DFT results

Q: What does hybrid DFT (HSE06) give for RbTl2InCl6 (space group R-3)?
A: The calculated band gap Eg is 4.8 eV.